Computed values

Crystal, Symmetry, Functional, Result, experimental value
MgSb2Se4, Fd-3m, r2SCAN+rVV10, energy of formation -0.53 eV per atom, -
double perovskite Ca2O6SbSc, -, G0W0 from r2SCAN (with r2SCAN's spin-orbit coupling added), calculated least direct gap by G0W0 with spin-orbit coupling 6.90 eV; calculated excess of the least direct gap over the band gap by G0W0 with spin-orbit coupling 0.20 eV, -
Ca2IrH6, Fm-3m, r2SCAN, volume 10.5 Å³ per atom, -
F2OSe, Pca21, r2SCAN+rVV10, energy of formation -1.45 eV per atom, -
BiK, P4/mmm, r2SCAN+rVV10, energy of formation -0.43 eV per atom, -
AlCLu, P-3m1, r2SCAN, density 7.10 g/cm³; energy above competing phases 225 meV/atom; cohesive energy 5.51 eV/atom, -
LaInOI2, P4/nmm, rev-vdW-DF2, volume 30.8 Å³ per atom, -
K2SrBe2F8, R-3m, r2SCAN+rVV10, volume 12.8 Å³ per atom, -
AsGeTe3, R-3, r2SCAN+rVV10, net moment 0.00 μB per atom, -
Ba7Cl16Pb, Fm-3m, HSE06, calculated band gap 5.89 eV, -
rock-salt NaF, Fm-3m, "r2SCAN, of the electrons alone, at long wavelengths", birefringence 0.000; refractive index 1.349, "refractive index 1.3255 (at 589 nm, 293 K)"
BeGeOs, I4mm, r2SCAN, volume 12.1 Å³ per atom, -